Calculated properties

methyl-functionalized amorphous SiO2 (model of SiOCH) with 2.8 Si-CH3/nm² and 1.4 OH/nm², SiH3Cl adsorbed, supercell area of 1.45 nm²
functional: transition-state theory on optB88-vdW//r²SCAN+rVV10
remark: not checked against measurements; one patch of a glass that a learned potential made; the slab may have a lower form
activation energy of non-dissociative desorption at 250 °C (Arrhenius): 0.46 eV
log10 of the rate coefficient for molecular desorption in s⁻¹ at 150 °C: 9.7
log10 of the rate coefficient for molecular desorption in s⁻¹ at 250 °C: 10.8
log10 of the rate coefficient for molecular desorption in s⁻¹ at 350 °C: 11.5
log10 of the rate coefficient for molecular desorption in s⁻¹ at 450 °C: 12.0

M-phase (P21/c) ZrO2 (111) film with 3 layers of metal ions and vacuum on both sides, before adsorption
functional: LDA on r²SCAN+rVV10 geometries
remark: not checked against measurements
surface formation energy (mean of both faces): 1.50 J/m²
E_rel (reference: bulk monoclinic P21/c): 772.0 meV per cation
absolute value of the vacuum-level discontinuity across the film: 0.00 eV